HfO2 (amorphous, 6.7 surface OH per nm²), intact adsorbed SOCl2, at a coverage of 0.84/nm²
functional: r2SCAN on r2SCAN+rVV10 geometries
remark: one small patch, and a learned potential made the glass; at best metastable, as a reacted form is lower
change in vacuum level on adsorption (after minus before): 0.23 eV

α-Al2O3(0001) after hydroxylation, with 5.1 OH/nm² in terminal and 5.1 OH/nm² in bridging positions, adsorbed product of the step O-H* + SiH3(NiPr2) → O-SiH3* + HNiPr2, at a coverage of 0.73/nm²
functional: r2SCAN on r2SCAN+rVV10 geometries
remark: the product may have lower forms
change in vacuum level on adsorption (after minus before): 0.14 eV